When the (1 0 0) NbRuNiAl surface in I-4m2 (8.0 Å thick film) is calculated with SCAN+rVV10 (remark: doubtful: it includes the strain energy of another functional's geometry), the surface energy is 2.72 J/m2.
When the (1 1 0) Hf3Au5 surface in P4/mmm (12.4 Å thick film) is calculated with r²SCAN, the surface energy is 1.34 J/m2.
When the (010) surface of Rb2HOCl in P21/m (4.4 Å film) is calculated with HSE, the surface energy is 0.21 J/m2.
When the (11-20) Co3PdNi2 surface in P3m1 (6.3 Å thick film) is calculated with EAM (force field), the surface energy is 1.99 J/m2.
We ran MACE-MPA-0+D3(BJ) (machine-learned potential) on the (0 1 0) zinc metastannate surface in Pnc2 (11.7 Å thick film) and found that its surface energy is 1.47 J/m2.
When the (1 0 0) Ag2CuSbSe4 surface in I-42m (14.3 Å thick film) is calculated with rev-vdW-DF2 (remark: doubtful: it includes the strain energy of another functional's geometry), the surface energy is 0.48 J/m2.
When the (110) surface of Cs2KIrF6 in Fm-3m (6.4 Å film) is calculated with optPBE-vdW (remark: doubtful: it includes the strain energy of another functional's geometry), the surface energy is 0.48 J/m2.
When the (110) surface of Mo3GeSi5 in Imm2 (12.2 Å film) is calculated with WC (remark: doubtful: it includes the strain energy of another functional's geometry), the surface energy is 2.63 J/m2.
We ran r2SCAN+rVV10 on the (0 1 0) NiAu5Cu6 surface in Cmmm (17.5 Å thick film) (remark: doubtful: it includes the strain energy of another functional's geometry) and found that its surface energy is 1.61 J/m2.
When the (0 0 1) ScPtIn2 surface in Cmcm (15.1 Å thick film) is calculated with r²SCAN, the surface energy is 1.28 J/m2.
When the (11-20) SrAu2AgZn2 surface in P-3m1 (4.5 Å thick film) is calculated with GGA-PBEsol, the surface energy is 0.93 J/m2.
When the (0 0 1) Rh8Sn surface in I4/mmm (7.7 Å thick film) is calculated with PET-OMAD-S (machine-learned potential), the surface energy is 2.30 J/m2.